Computed values

Within DFT-PBEsol, the (0001) surface of Pt3Au2 (space group R-3m) (11.6 Å film) (remark: doubtful: the average over energy may be far from the value at the Fermi level itself, and can even change the other way) is found to have a DOS near EF (about ±0.2 eV) of 1.119 states/eV per atom.

Within DFT (LDA), the neutral sulfur self-interstitial in monoclinic Mo4S5Te3 (space group Pm) (24-atom host supercell, chemical potentials taken from the elemental phases) (remark: doubtful: it includes the strain energy of another functional's geometry) is found to have a formation energy E_f of 0.2 eV.

A bismuth atom occupying an antimony lattice site (site 3 of 3) in monoclinic Mo2Sb3 (space group C2/m) (1-in-18 replacement) was studied in optB88-vdW (remark: doubtful: it includes the strain energy of another functional's geometry), where its substitutional energy equals 0.5 eV.

Within DFT-HSE06, the (100) monoclinic PbCuF4 surface (space group C2/m) (11.7 Å thick film) is found to have a calculated VBM–CBM gap of 3.8 eV.

Within DFT-PBEsol, a cobalt atom occupying a rhodium lattice site in cubic Nb3Rh (space group Pm-3n) (1-in-8 replacement) is found to have a substitutional energy of 0.9 eV.

Within DFT-r2SCAN, A15 Mo3Pt is found to have a lattice parameter a of 4.984 angstrom. In experiments on Mo3Pt (Pm-3n), a = 4.989 Å (A15).

the (100) tetragonal HfTiB4 surface (space group I-4m2) (8.0 Å thick film) was studied in HSE03, where its work function Φ equals 4.6 eV.

A neutral Al vacancy (next to 8 Al, 2 Mo and 2 Ta) in TaMoCuAl8 (space group Cm) (33-atom cell, from the pure elements) was studied in SG4 (remark: doubtful: it includes the strain energy of another functional's geometry), where its formation energy E_f equals 2.1 eV.